Computed values

Compound  Symmetry  Case  Method  Remark  Change in total cell magnetization due to one vacancy [μB]
Au2Pd3Tb  Cmmm  neutral V(Pd)  r2SCAN  4f moments left out  0.00
W5N6  P6_3/mcm  neutral V(W)  r2SCAN  -  0.98
AuLa3N  Pnma  neutral V(N)  r²SCAN+rVV10  -  0.00
orthorhombic zinc silicon nitride  Pna2_1  neutral V(Zn)  r²SCAN+rVV10  -  2
VAlO3  R-3  neutral v(V)  r²SCAN+U  -  1
Cd2HgMgS4  I-42m  neutral V(Cd)  r²SCAN+rVV10  -  0.00
Ga2Si2O7  P2_1/c  neutral V(O)  r2SCAN  -  0.00
BiIn2GaS6  P21/m  neutral S vacancy  r²SCAN+rVV10  -  0.00